{"compound": "W3N", "space_group": "P6322", "system": "fixed Ti3N cell", "method": "HSE06", "D(E) averaged from about 0.2 eV below to about 0.2 eV above EF [states/eV per atom]": 0.400}
{"compound": "LuIr", "space_group": "P63/mmc", "system": "uniaxial strain ∥ [0001]: -2.4%", "method": "r²SCAN+D3(BJ)+SOC", "D(E) averaged from about 0.2 eV below to about 0.2 eV above EF [states/eV per atom]": 0.747, "mean Fermi velocity ⟨vF⟩ [10⁵ m/s]": 4.339, "uniaxial stress (tension positive) [GPa]": -3.398}
{"compound": "Al5N4Sb", "space_group": "I-4m2", "method": "AM05", "D(E) averaged from about 0.2 eV below to about 0.2 eV above EF [states/eV per atom]": 0.234}
{"compound": "CaAl2Cu4", "space_group": "I4/mmm", "method": "r²SCAN+D4", "D(E) averaged from about 0.2 eV below to about 0.2 eV above EF [states/eV per atom]": 0.309}
{"compound": "WRuNi2", "space_group": "I-4m2", "method": "HSE06", "D(E) averaged from about 0.2 eV below to about 0.2 eV above EF [states/eV per atom]": 0.476, "mean Fermi velocity ⟨vF⟩ [10⁵ m/s]": 4.868}
{"compound": "MgSn2", "space_group": "C2/m", "system": "fixed InSn2 cell", "method": "r2SCAN", "D(E) averaged from about 0.2 eV below to about 0.2 eV above EF [states/eV per atom]": 0.535, "mean Fermi velocity ⟨vF⟩ [10⁵ m/s]": 10.05, "direction-averaged Drude plasma frequency [eV]": 8.865, "orientation-averaged ρλ product [10⁻¹⁶ Ω m²]": 8.202}
{"compound": "TaBSe", "space_group": "R-3m", "method": "BEEF-vdW", "D(E) averaged from about 0.2 eV below to about 0.2 eV above EF [states/eV per atom]": 0.203}
{"compound": "LaPb2", "space_group": "I41/amd", "method": "r²SCAN+rVV10", "D(E) averaged from about 0.2 eV below to about 0.2 eV above EF [states/eV per atom]": 0.519}
{"compound": "CaAlAg4", "space_group": "F-43m", "method": "LDA", "D(E) averaged from about 0.2 eV below to about 0.2 eV above EF [states/eV per atom]": 0.475}
{"compound": "Ru2NiAl3", "space_group": "P-3m1", "system": "+4.5% biaxial strain in the (0001) plane, other dimensions held", "method": "LDA", "D(E) averaged from about 0.2 eV below to about 0.2 eV above EF [states/eV per atom]": 0.264}
{"compound": "Mo3HfCN3", "space_group": "P4mm", "method": "HSE06", "D(E) averaged from about 0.2 eV below to about 0.2 eV above EF [states/eV per atom]": 0.490}
{"compound": "ordered Ga2Se0.5Te2.5", "space_group": "R-3m", "system": "fixed Sb4SeTe5 cell", "method": "optB88-vdW", "D(E) averaged from about 0.2 eV below to about 0.2 eV above EF [states/eV per atom]": 0.716}
{"compound": "C11b Zr2Pd", "method": "PBEsol", "D(E) averaged from about 0.2 eV below to about 0.2 eV above EF [states/eV per atom]": 0.672, "mean Fermi velocity ⟨vF⟩ [10⁵ m/s]": 4.270, "direction-averaged Drude plasma frequency [eV]": 4.598, "unscreened plasma energy in the basal plane [eV]": 4.686, "Drude plasma energy ħω_p along the c axis [eV]": 4.416, "orientation-averaged ρλ product [10⁻¹⁶ Ω m²]": 12.61}
{"compound": "Hf2InO", "space_group": "R3m", "method": "r²SCAN+rVV10", "D(E) averaged from about 0.2 eV below to about 0.2 eV above EF [states/eV per atom]": 0.681, "mean Fermi velocity ⟨vF⟩ [10⁵ m/s]": 2.696}
{"compound": "Ni2SnSb", "space_group": "P-6m2", "system": "+2.4% biaxial strain in (0001), no Poisson relaxation", "method": "AM05", "D(E) averaged from about 0.2 eV below to about 0.2 eV above EF [states/eV per atom]": 0.519, "mean Fermi velocity ⟨vF⟩ [10⁵ m/s]": 6.350, "E(ε) − E(0) [meV/atom]": 16.84, "avg. in-plane stress (+ = tension) [GPa]": 6.358}
{"compound": "TiMn2Ga", "space_group": "Fm-3m", "system": "on the lattice of WMn2Ga", "method": "OFR2", "remark": "doubtful", "D(E) averaged from about 0.2 eV below to about 0.2 eV above EF [states/eV per atom]": 0.442, "mean Fermi velocity ⟨vF⟩ [10⁵ m/s]": 2.101, "degree of spin polarisation around EF [%]": -83.87, "highest spin moment of any atom [μ_B]": 1.882}
{"compound": "TiPt3", "space_group": "I4/mmm", "method": "HSE06", "D(E) averaged from about 0.2 eV below to about 0.2 eV above EF [states/eV per atom]": 0.370, "mean Fermi velocity ⟨vF⟩ [10⁵ m/s]": 5.070}
{"compound": "kotulskite (PdTe)", "system": "+2.4% equibiaxial strain in (10-10)", "method": "HSE06", "D(E) averaged from about 0.2 eV below to about 0.2 eV above EF [states/eV per atom]": 0.378, "mean Fermi velocity ⟨vF⟩ [10⁵ m/s]": 6.688, "E(ε) − E(0) [meV/atom]": 5.795, "avg. in-plane stress (+ = tension) [GPa]": 1.897}
{"compound": "TiAuCuZn", "space_group": "F-43m", "method": "HSE06", "D(E) averaged from about 0.2 eV below to about 0.2 eV above EF [states/eV per atom]": 0.314, "mean Fermi velocity ⟨vF⟩ [10⁵ m/s]": 5.045, "G_VRH [GPa]": 41.64, "E_VRH [GPa]": 113.8, "elastic stiffness constant C11 [GPa]": 158.6, "elastic stiffness constant C12 [GPa]": 133.8}
{"compound": "YMo2B6", "space_group": "P6/mmm", "method": "r²SCAN+rVV10", "D(E) averaged from about 0.2 eV below to about 0.2 eV above EF [states/eV per atom]": 0.455}
{"compound": "MoNi6Zn", "space_group": "P4/mmm", "system": "fixed MoPd6Zn cell", "method": "r²SCAN+rVV10", "remark": "doubtful: the average over energy may be far from the value at the Fermi level itself, and can even change the other way", "D(E) averaged from about 0.2 eV below to about 0.2 eV above EF [states/eV per atom]": 0.641}
{"compound": "Ag4Al", "space_group": "Immm", "system": "external pressure of 10 GPa", "method": "HSE06", "D(E) averaged from about 0.2 eV below to about 0.2 eV above EF [states/eV per atom]": 0.199}
{"compound": "Sr2Ru4Si2AsP", "space_group": "Amm2", "system": "-2% uniaxial strain along [010]", "method": "mBEEF", "D(E) averaged from about 0.2 eV below to about 0.2 eV above EF [states/eV per atom]": 0.454, "E(ε) − E(0) [meV/atom]": 6.078, "uniaxial stress (tension positive) [GPa]": -5.050}
{"compound": "TiIrRhIn", "space_group": "I-4m2", "method": "PBEsol", "D(E) averaged from about 0.2 eV below to about 0.2 eV above EF [states/eV per atom]": 0.301, "mean Fermi velocity ⟨vF⟩ [10⁵ m/s]": 6.320, "G_VRH [GPa]": 90.85, "E_VRH [GPa]": 239.1, "elastic stiffness constant C11 [GPa]": 294.7, "elastic stiffness constant C12 [GPa]": 167.4}
{"compound": "SrAg5", "space_group": "P6/mmm", "method": "LDA (VWN)", "D(E) averaged from about 0.2 eV below to about 0.2 eV above EF [states/eV per atom]": 0.387}
{"compound": "PdNiIn2", "space_group": "Fm-3m", "method": "r2SCAN", "D(E) averaged from about 0.2 eV below to about 0.2 eV above EF [states/eV per atom]": 0.377, "mean Fermi velocity ⟨vF⟩ [10⁵ m/s]": 9.269}
{"compound": "MoV2S4Se2", "space_group": "P-3m1", "method": "rVV10", "D(E) averaged from about 0.2 eV below to about 0.2 eV above EF [states/eV per atom]": 0.512, "degree of spin polarisation around EF [%]": -9.35, "G_VRH [GPa]": 28.69, "E_VRH [GPa]": 70.71, "elastic stiffness constant C11 [GPa]": 136.1, "elastic stiffness constant C12 [GPa]": 13.49}
{"compound": "La2Ge2Te", "space_group": "R-3m", "method": "HSE06", "D(E) averaged from about 0.2 eV below to about 0.2 eV above EF [states/eV per atom]": 0.293}
{"compound": "Ti4HfC4", "space_group": "I4/m", "method": "r2SCAN", "D(E) averaged from about 0.2 eV below to about 0.2 eV above EF [states/eV per atom]": 0.267}
{"compound": "LaCo2SnSi", "space_group": "I4mm", "method": "mBEEF", "D(E) averaged from about 0.2 eV below to about 0.2 eV above EF [states/eV per atom]": 0.524}
{"compound": "VPt3", "space_group": "Pm-3m", "system": "uniaxial strain ∥ [111]: -1%", "method": "PBEsol", "D(E) averaged from about 0.2 eV below to about 0.2 eV above EF [states/eV per atom]": 1.062, "degree of spin polarisation around EF [%]": 73.84, "highest spin moment of any atom [μ_B]": 1.423, "E(ε) − E(0) [meV/atom]": 1.798, "uniaxial stress (tension positive) [GPa]": -4.047, "measured": "unstrained VPt3 (phase not stated): ordered moment = 1 μB (for V, 1.7 K, atomically ordered)"}
{"compound": "Lu2In", "space_group": "P63/mmc", "method": "r2SCAN", "D(E) averaged from about 0.2 eV below to about 0.2 eV above EF [states/eV per atom]": 1.022}